{"compound": "Hg₂AsI", "space_group": "R3m", "system": "-0.8% biaxial strain in the (0001) plane", "method": "PET-MAD-S 1.6 (machine-learned potential)", "volume [Å³/atom]": 34}
{"compound": "InGa5P3As3", "space_group": "Pm", "system": "+2% uniaxial strain along [001]", "method": "GFN1-xTB (tight binding)", "energy relative to the unstrained cell [meV/atom]": 2.515, "uniaxial stress, positive in tension [GPa]": 1.709}
{"compound": "Ge₂Bi₂SeTe₄", "space_group": "Cm", "method": "MACE-MPA-0 (machine-learned potential)", "volume [Å³/atom]": 33}
{"compound": "Zn₂SSe", "space_group": "P3m1", "method": "DFT-PBE", "volume [Å³/atom]": 22}
{"compound": "wurtzite AlSb", "system": "+2.25% biaxial strain in the (0001) plane, other dimensions held", "observed": "unstrained AlSb (zincblende, F-43m): hole mass = 0.4 m_e (300 K)", "method": "DFT (LDA)", "hole mass (harmonic mean over directions) [m_e]": 0.175, "energy relative to the unstrained cell [meV/atom]": 11.70, "mean in-plane stress, positive in tension [GPa]": 2.814}
{"compound": "HfTiSnSiO8", "space_group": "I-4m2", "system": "at 4 GPa", "method": "DFT-r2SCAN", "volume [Å³/atom]": 11}
{"compound": "Pt3Fe", "space_group": "Pm-3m", "system": "on the lattice of Ni3Fe", "observed": "unstrained Pt3Fe (Cu3Au type, Pm-3m): ordered moment = 3.3 μB (for Fe, atomically ordered, neutron diffraction)", "method": "DFT-PBE", "elastic constant C44 [GPa]": 378.0, "largest spin moment on one atom [μB]": 2.440}
{"compound": "NiCu₂Al₅", "space_group": "Pmm2", "method": "DFT-PBEsol", "formation energy [eV/atom]": -0.2}